Calculated properties

## α-cristobalite SiO$_2$(101) at a surface fluorine coverage of 4.9 nm⁻², intact adsorbed Sn(NMe2)4, adsorbed at a surface density of 0.61 × 10¹⁴ per cm²
r²SCAN on r²SCAN+rVV10 geometries results
vacuum level with the adsorbate relative to that of the adsorbate-free surface: -1.13 eV